First-principles data

amorphous In-Ga-Zn oxide (In:Ga:Zn = 1:3:6), Ga atom (bonded to 4 O; 3.58 Å from the defect) at interstitial H (charge +1; as a hydroxyl; nearest metals Zn at 2.4 Å, Zn at 2.4 Å, Zn at 2.6 Å, Ga at 2.8 Å and Zn at 2.8 Å) by LAK on r²SCAN geometries (remark: such values missed their lab check; a learned potential made the glass; includes a lasting rearrangement of the glass) => ⁷¹Ga QCC (C_Q) 27.3 MHz
amorphous In-Ga oxide (In:Ga = 1:5), Ga atom (bonded to 4 O at 1.80 to 1.89 Å), defect-free, quenched sample 7 by r²SCAN with semicore states (remark: such values missed their lab check; a learned potential made the glass; the sign means little, as η is near 1) => ⁷¹Ga QCC (C_Q) 17.4 MHz
amorphous In-Ga-Zn oxide (In:Ga:Zn = 2:3:1), Ga atom (bonded to 5 O at 1.89 to 2.07 Å), defect-free, quenched sample 7 by r²SCAN with semicore states (remark: such values missed their lab check; a learned potential made the glass) => ⁷¹Ga QCC (C_Q) -22.4 MHz
a-InGaZnO (In:Ga:Zn = 1:3:2), Ga atom (bonded to 5 O; to 4 O without the defect; 3.54 Å from the defect) at interstitial H (charge -1; as H on metal; nearest metals Ga at 1.6 Å, Zn at 2.3 Å, Zn at 2.4 Å, Ga at 2.7 Å and Zn at 3.1 Å) by LAK on r²SCAN geometries (remark: such values missed their lab check; a learned potential made the glass; usually not the lowest form at this charge) => ⁷¹Ga QCC (C_Q) -12.7 MHz
amorphous In-Ga oxide (In:Ga = 1:1), Ga atom (bonded to 4 O; 3.35 Å from the defect) at interstitial H (charge -1; as H on metal; nearest metals Ga at 1.5 Å, Ga at 1.7 Å, Ga at 2.9 Å, In at 3.0 Å and In at 3.3 Å) by LAK on r²SCAN geometries (remark: such values missed their lab check; a learned potential made the glass; usually not the lowest form at this charge) => ⁷¹Ga QCC (C_Q) -11.4 MHz
a-InGaZnO (In:Ga:Zn = 1:4:1), Ga atom (bonded to 5 O at 1.83 to 2.17 Å) (the higher in coupling of 2 such), quenched, defect-free, sample ID 7 by r²SCAN with semicore states (remark: such values missed their lab check; a learned potential made the glass) => ⁷¹Ga QCC (C_Q) 22.8 MHz
amorphous In-Ga-O with In:Ga = 2:1, Ga atom (with a share of the trapped electrons; neighbours O at 1.90, 1.97 and 2.02 Å; nearest metal In at 3.17 Å; 1.74 Å from the defect) at an O vacancy (charge 0; the missing O was bonded to 1 In and 2 Ga; nearest metals Ga at 1.7 Å, Ga at 2.0 Å, In at 2.4 Å, In at 2.9 Å and Ga at 3.7 Å) by LAK on r²SCAN geometries (remark: such values missed their lab check; a learned potential made the glass; it may ionize in a larger cell) => ⁷¹Ga QCC (C_Q) -18.0 MHz, η (EFG) 0.73
amorphous Ga-Zn-O with Ga:Zn = 5:1, Ga atom (bonded to 4 O; 3.23 Å from the defect) at an O vacancy holding one H (charge -1; as H on metal; the missing O was bonded to 2 Ga and 1 Zn; nearest metals Ga at 1.4 Å, Ga at 1.8 Å, Zn at 2.8 Å, Ga at 3.2 Å and Ga at 3.3 Å) by HSE06 on r²SCAN geometries (remark: such values missed their lab check; a learned potential made the glass; metals trap two of the electrons) => ⁷¹Ga QCC (C_Q) 8.2 MHz